First-principles data

Sr2Ca2MgCdP4 (Cm)
functional: DFT-LDA
remark: doubtful: it includes the strain energy of another functional's geometry
SrCaMgP2–SrCaCdP2 mixing energy (Cmc21 endmembers as reference): -0.210 meV atom⁻¹